DFT results

At the revPBE level, Ge3 Si4 Sn3 (Imm2) shows a density of states within about 0.2 eV of the Fermi energy of 0.080 states/eV per atom. At the DFT (PBE) level, PtFe (R-3m) shows a density of states within about 0.2 eV of the Fermi energy of 0.812 states/eV per atom, an average electron speed at the Fermi level of 4.263 10⁵ m/s, a spin polarisation in the vicinity of the Fermi level of -54.39 % and a largest atomic spin magnetic moment of 2.933 Bohr magnetons. In experiments on PtFe (chemically ordered), the ordered moment is 2.8 μB (for Fe, neutron diffraction). At the BLYP level, Al2 Co1 Ni1 (Pmn21) (lattice parameters set to CoNiSi2 values) shows a density of states within about 0.2 eV of the Fermi energy of 0.675 states/eV per atom and a largest atomic spin magnetic moment of 0.000 Bohr magnetons. According to vdW-DF-cx, θ-CuGa2 (P4/mmm) ((001)-plane biaxial strain: -2.25%, cell clamped out of plane) has a density of states within about 0.2 eV of the Fermi energy of 0.252 states/eV per atom, an average electron speed at the Fermi level of 11.21 10⁵ m/s, a ΔE vs. the undeformed cell of 10.26 meV/atom and a ⟨σ∥⟩ (tension positive) of -4.824 GPa. According to DFT (PBE), C1 Nb1 Ti1 (P3m1) has a density of states within about 0.2 eV of the Fermi energy of 1.019 states/eV per atom and an average electron speed at the Fermi level of 2.496 10⁵ m/s. According to DFT (PBEsol), WC-type molybdenum mononitride (-2% biaxial strain parallel to (10-10)) has a density of states within about 0.2 eV of the Fermi energy of 0.508 states/eV per atom, an average electron speed at the Fermi level of 6.546 10⁵ m/s, a ΔE vs. the undeformed cell of 20.75 meV/atom and a ⟨σ∥⟩ (tension positive) of -17.31 GPa. At the DFT-LDA level, titanium mononitride shows a density of states within about 0.2 eV of the Fermi energy of 0.390 states/eV per atom and an average electron speed at the Fermi level of 7.492 10⁵ m/s. According to DFT (PBEsol), rhodium metal has a density of states within about 0.2 eV of the Fermi energy of 1.263 states/eV per atom, an average electron speed at the Fermi level of 6.238 10⁵ m/s and a temperature of fusion (T_fus) of 2221 K. As measured, Rh (Fm-3m) has a melting point of 2239 K (fcc). According to DFT (PBEsol), Au1 In1 Sn2 (P-3m1) has a density of states within about 0.2 eV of the Fermi energy of 0.352 states/eV per atom and an average electron speed at the Fermi level of 9.372 10⁵ m/s. At the DFT (PBEsol) level, orthorhombic nickel germanide (+2% biaxial strain parallel to (010)) shows a density of states within about 0.2 eV of the Fermi energy of 0.351 states/eV per atom. According to rSCAN, epsilon-Ag3Sn (Pmmn) (+2.4% biaxial strain in the (010) plane) has a density of states within about 0.2 eV of the Fermi energy of 0.278 states/eV per atom. According to DFT (PBE), RbNbF3 (Pm-3m) (+1.2% uniaxial strain along [110]) has a density of states within about 0.2 eV of the Fermi energy of 1.228 states/eV per atom, a ΔE vs. the undeformed cell of 0.066 meV/atom and a stress along the uniaxial loading direction (positive for tension) of -0.066 GPa. At the DFT (PBE) level, Ni4SiGe3 (Pm) (+1% biaxial strain in the (001) plane) shows a density of states within about 0.2 eV of the Fermi energy of 0.306 states/eV per atom, a ΔE vs. the undeformed cell of 1.889 meV/atom and a ⟨σ∥⟩ (tension positive) of 2.181 GPa. At the DFT (r2SCAN) level, As4 Sn3 Zn3 (P-42m) (remark: doubtful) shows a density of states within about 0.2 eV of the Fermi energy of 0.224 states/eV per atom. According to DFT (PBEsol), La2FeAlO6 (R-3) (remark: doubtful) has a density of states within about 0.2 eV of the Fermi energy of 0.503 states/eV per atom, a spin polarisation in the vicinity of the Fermi level of -100 % and a largest atomic spin magnetic moment of 0.879 Bohr magnetons. According to DFT (PBEsol), C2 Nb1 Ta1 (P-6m2) ((0001)-plane biaxial strain: +1.6%, cell clamped out of plane) has a density of states within about 0.2 eV of the Fermi energy of 0.438 states/eV per atom, an average electron speed at the Fermi level of 6.215 10⁵ m/s, a ΔE vs. the undeformed cell of 11.17 meV/atom and a ⟨σ∥⟩ (tension positive) of 9.079 GPa. According to r2SCAN+D3(BJ), Al2 In2 N3 Sb1 (P3m1) ((0001)-plane biaxial strain: -3%, cell clamped out of plane) has a density of states within about 0.2 eV of the Fermi energy of 0.113 states/eV per atom, a ΔE vs. the undeformed cell of 29.71 meV/atom and a ⟨σ∥⟩ (tension positive) of -10.17 GPa. According to SCAN, cubic PbVO3 (Pm-3m) has a density of states within about 0.2 eV of the Fermi energy of 0.299 states/eV per atom. At the BLYP level, Mo1 Ti1 (C2/m) shows a density of states within about 0.2 eV of the Fermi energy of 1.341 states/eV per atom. At the DFT-LDA level, C2 Ge1 Ta1 (P63mc) (lattice parameters set to TaSiC2 values) (remark: doubtful) shows a density of states within about 0.2 eV of the Fermi energy of 0.324 states/eV per atom. According to DFT (PBEsol), yttrium monoxide (F-43m) (+2% biaxial strain parallel to (110)) has a density of states within about 0.2 eV of the Fermi energy of 0.792 states/eV per atom, an average electron speed at the Fermi level of 3.831 10⁵ m/s, a ΔE vs. the undeformed cell of 8.619 meV/atom and a ⟨σ∥⟩ (tension positive) of 3.930 GPa. At the DFT (PBEsol) level, rock-salt LaSb (Fm-3m) shows a density of states within about 0.2 eV of the Fermi energy of 0.153 states/eV per atom and an average electron speed at the Fermi level of 5.212 10⁵ m/s. According to DFT (r2SCAN), Nb1 O6 Pb2 Zr1 (P4/mmm) has a density of states within about 0.2 eV of the Fermi energy of 0.330 states/eV per atom. According to RPBE, Bi2 P2 Te3 (R-3m) (lattice parameters set to Bi2P2Se3 values) has a density of states within about 0.2 eV of the Fermi energy of 0.455 states/eV per atom. At the DFT (PBEsol) level, Co1 Fe2 Pd1 (P4/mmm) (+4.5% shear, axes [100] and [001]) shows a density of states within about 0.2 eV of the Fermi energy of 0.975 states/eV per atom, an average electron speed at the Fermi level of 3.496 10⁵ m/s, a spin polarisation in the vicinity of the Fermi level of -65.13 %, a largest atomic spin magnetic moment of 2.706 Bohr magnetons, a ΔE vs. the undeformed cell of 9.431 meV/atom and a shear stress σs of 5.518 GPa. According to DFT (PBEsol), SiGe (P63/mmc) has a density of states within about 0.2 eV of the Fermi energy of 0.345 states/eV per atom, an average electron speed at the Fermi level of 11.72 10⁵ m/s and an energy relative to wurtzite of 245.7 meV/atom. At the DFT (PBE) level, C1 O1 Y2 (R-3m) (remark: doubtful) shows a density of states within about 0.2 eV of the Fermi energy of 0.101 states/eV per atom. According to PW91, Au1 In4 (Ccce) (+3% shear, axes [001] and [010]) has a density of states within about 0.2 eV of the Fermi energy of 0.389 states/eV per atom. According to DFT (PBE), Hf1 Pt2 Si1 (P21/m) has a density of states within about 0.2 eV of the Fermi energy of 0.424 states/eV per atom. According to WC, Ge1 Ti1 (P63/mmc) (initialized in the wurtzite phase) has a density of states within about 0.2 eV of the Fermi energy of 0.272 states/eV per atom and an average electron speed at the Fermi level of 3.195 10⁵ m/s. According to DFT (PBEsol), copper gallium disulfide (P3m1) (+2% biaxial strain parallel to (0001)) has a density of states within about 0.2 eV of the Fermi energy of 0.142 states/eV per atom, a ΔE vs. the undeformed cell of 6.704 meV/atom and a ⟨σ∥⟩ (tension positive) of 2.869 GPa. According to DFT (PBE), Co3 Ru3 Ta2 (Pmmm) has a density of states within about 0.2 eV of the Fermi energy of 1.088 states/eV per atom.